LaY5Sb4As2 (P1) was studied in PET-OMAD-S (machine-learned potential), where its shear modulus (VRH average) equals 33.31 GPa, its Hill Young's modulus E_H equals 85.14 GPa, its maximum zone-centre phonon frequency ω_max of the modelled cell equals 179.2 1/cm, its excess enthalpy over a mechanical mixture of C2/m LaY5Sb6 and C2/m LaY5As6 equals 19.64 meV/atom, its VRH Poisson's ratio equals 0.278 and its longitudinal wave speed c_L in a polycrystal equals 4.225 km/s.
The (110) facet of tetragonal CuAu2Sc3 (P4/mmm, no. 123) (11.7 Å film) was studied in rev-vdW-DF2, where its work function φ equals 3.9 eV.
monoclinic GaZn3Pt4 (C2/m, no. 12) was studied in r2SCAN meta-GGA, where its DOS within ~0.4 eV of E_F equals 0.207 states/eV per atom.
monoclinic Cu2Ru2NiIr (C2/m, no. 12) was studied in DFT (PBEsol), where its DOS within ~0.4 eV of E_F equals 1.035 states/eV per atom and its excess enthalpy over a mechanical mixture of P-3m1 IrNi3Cu2 and P-3m1 IrRu3Cu2 equals 32.98 meV/atom.
Within N12, Mn4Ir2Rh4Pt2Al3Ga (Fmm2) (remark: doubtful: it includes the strain energy of another functional's geometry) is found to have an excess enthalpy over a mechanical mixture of P-4m2 Mn2IrRh2PtAl2 and P-4m2 Mn2IrRh2PtGa2 of -0.492 meV/atom.
Within HISS, the (110) facet of tetragonal Zr5Sc4 (I4/mmm, no. 139) (6.7 Å film) is found to have a work function φ of 3.2 eV.
Within vdW-DF2, a (001) slab of ZnZr2Mg2 (about 10 Å thick (on the ordered crystal's own axes)) is found to have a work function φ of 3.2 eV.
Within r2SCAN meta-GGA, a (11-20) slab of AlAuTi (about 9 Å thick, with Ga for the outermost Al) is found to have a DOS within ~0.2 eV of E_F of 0.923 states/eV per atom.